Simulation summary

ωB97M-V//ωB97X-D3(BJ) gives gaseous MoOCl(OEt) (name: chloro(ethoxo)oxomolybdenum) a change in the cation's energy on relaxing from the neutral's geometry of -0.44 eV and a change in the anion's energy on relaxing from the neutral's geometry of -0.14 eV.
ωB97M-V//ωB97X-D3(BJ) predicts that gaseous PtBr4 (name: platinum tetrabromide) (remark: a ground state's spin is unsure) has a change in the cation's energy on relaxing from the neutral's geometry of -0.22 eV and a change in the anion's energy on relaxing from the neutral's geometry of -0.15 eV.
ωB97M-V//ωB97X-D3(BJ) predicts that gaseous Si(SiMe3)F2 (name: difluoro(trimethylsilyl)silicon) has a change in the cation's energy on relaxing from the neutral's geometry of -0.98 eV and a change in the anion's energy on relaxing from the neutral's geometry of -0.61 eV.
ωB97M-V//ωB97X-D3(BJ) gives gaseous InMe2(OCH2CF3) (name: dimethyl(2,2,2-trifluoroethoxo)indium) a change in the cation's energy on relaxing from the neutral's geometry of -0.82 eV.